V_Se in the near-interface region of amorphous Al2O3 on a WSe2 monolayer, z = 1.6 Å into the ML WSe2 from interface 1, site with 3 W nearest neighbours by r²SCAN+rVV10 (remark: one site in one model; shallow levels aren't counted; includes a wider rearrangement of the stack) => stable charge with the Fermi level at the VBM of monolayer WSe2 0.00 e, stable charge with the Fermi level at the CBM of monolayer WSe2 -1 e